First-principles data

transition-state theory on PBEsol run on single tin atom on the (10-10) face of ruthenium (remark: the same calculation in r2SCAN+rVV10 missed its lab check on barriers) finished: adatom hop rate per path along the second-easiest diffusion direction at 25 °C = 5.2e-08 s⁻¹, adatom hop rate per path along the second-easiest diffusion direction at 100 °C = 0.00045 s⁻¹, adatom hop rate per path along the second-easiest diffusion direction at 250 °C = 14 s⁻¹, adatom hop rate per path along the second-easiest diffusion direction at 400 °C = 4200 s⁻¹
transition-state theory on RPBE with r2SCAN+rVV10's prefactor run on single Nb adatom on clean NiAl(110) (remark: the same calculation in r2SCAN+rVV10 missed its lab check on barriers) finished: adatom hop rate per path along the second-easiest diffusion direction at 25 °C = 4.4 s⁻¹, adatom hop rate per path along the second-easiest diffusion direction at 100 °C = 1200 s⁻¹, adatom hop rate per path along the second-easiest diffusion direction at 250 °C = 700000 s⁻¹, adatom hop rate per path along the second-easiest diffusion direction at 400 °C = 2.4e+07 s⁻¹
transition-state theory on rev-vdW-DF2 with r2SCAN+rVV10's prefactor run on lone P adatom on the bare (010) face of NiSi (space group No. 62 in the Pnma setting, b shortest) (remark: the same calculation in r2SCAN+rVV10 missed its lab check on barriers; probably depends on the cell's size; the thin slab distorts; the surface is metastable, as it has a lower form) finished: adatom hop rate per path along the second-easiest diffusion direction at 25 °C = 2.5e-07 s⁻¹, adatom hop rate per path along the second-easiest diffusion direction at 100 °C = 0.0020 s⁻¹, adatom hop rate per path along the second-easiest diffusion direction at 250 °C = 60 s⁻¹, adatom hop rate per path along the second-easiest diffusion direction at 400 °C = 18000 s⁻¹
transition-state theory on r2SCAN+rVV10 with PBEsol's prefactor run on single sulfur atom on the (110) face of rhodium (remark: this method missed its lab check on barriers; the slab's magnetism may be an artefact) finished: adatom hop rate per path along the second-easiest diffusion direction at 25 °C = 12 s⁻¹, adatom hop rate per path along the second-easiest diffusion direction at 100 °C = 2000 s⁻¹, adatom hop rate per path along the second-easiest diffusion direction at 250 °C = 700000 s⁻¹, adatom hop rate per path along the second-easiest diffusion direction at 400 °C = 1.8e+07 s⁻¹
transition-state theory on PBEsol with r2SCAN+rVV10's prefactor run on isolated Ti adatom on Cu(110) under 1.5% biaxial compressive strain (remark: not checked against measurements) finished: adatom hop rate per path along the second-easiest diffusion direction at 25 °C = 2.8e-17 s⁻¹, adatom hop rate per path along the second-easiest diffusion direction at 100 °C = 2.1e-11 s⁻¹, adatom hop rate per path along the second-easiest diffusion direction at 250 °C = 0.00011 s⁻¹, adatom hop rate per path along the second-easiest diffusion direction at 400 °C = 0.57 s⁻¹